DFT results

rhombohedral Bi2Se3 in R-3m, interstitial H, in the growth that favours it most by r2SCAN+rVV10 with HSE06 band edges → formation energy for EF in the middle of the band gap 1.12 eV